Simulation summary

Task: estimate the MS-B86bl result for Rb2CuP (Cmcm) (remark: doubtful: it includes the strain energy of another functional's geometry).
Answer: formation energy from the elements -0.24 eV/atom

Q: What does r²SCAN give for Ca2LuGeN (P4/mmm)?
A: The formation energy from the elements is -1.08 eV/atom.

Task: estimate the LAK result for monoclinic Al1 Ga1 In1 N4 Sc1 (Pm) (1 + 1 superlattice) (remark: doubtful: the cells may differ in a second way, such as a distortion that only some of them made, so their differences needn't come from the stated change).
Answer: calculated E_gap 2.30 eV

Q: What does r²SCAN give for tetragonal Cd1 Hg1 Se2 (P4/mmm) (3 + 3 superlattice)?
A: The D_calc is 8.325 g/cm³, the ⟨d_NN⟩ is 2.836 Å, the unit-cell edge length a is 4.013 Å, the lattice constant c is 17.50 Å, the mean interatomic distance between cadmium and its 6 nearest neighbouring atoms is 2.841 Å and the mean interatomic distance between mercury and its 6 nearest neighbouring atoms is 2.887 Å.

Task: estimate the r²SCAN result for LiNaTa2Se6 (Amm2).
Answer: electron effective mass 0.79 m_e

Task: estimate the MACE-MPA-0 (machine-learned potential) result for tetragonal Cu1 Fe1 Pd2 (P4/mmm).
Answer: elastic modulus C44 90.68 GPa, ν (Hill average) 0.335, polycrystalline longitudinal sound velocity 4.897 km s⁻¹, transverse wave speed c_T in a polycrystalline solid 2.440 km s⁻¹ and Debye temperature from elastic constants 338.9 K

Task: estimate the SOGGA result for monoclinic Ge1 Na4 O6 Si1 (Cm) (2 + 2 superlattice).
Answer: V/N 13.4 A^3/atom

Q: What does vdW-DF-cx give for Cu2Ni2InSb (P-4m2) (2 + 2 superlattice)?
A: The D(E) averaged from about 0.4 eV below to about 0.4 eV above E_F is 0.726 states/eV per atom.